rev-vdW-DF2 gives TaBr5* + H* → TaBr4* + HBr* on Al-terminated Al3Ta(110) with a H precoverage of 17.2 per nm² (lateral cell area: 1.4 nm²) (remark: this method missed its lab check on clean surfaces' barriers; the barrier may be too high, as the path starts above the reactants' lowest state; the layer rearranges into a higher form than its reference, and a lower one may exist; close to its periodic image, so may depend on the cell's size; the search may have missed a lower arrangement of the layer; may include a further rebuilding of the surface; the path's real top is probably higher; only an estimate, as no saddle converged; the clean surface's value is doubtful) a TS energy shift, covered minus clean surface, gas-referenced of 3.86 eV.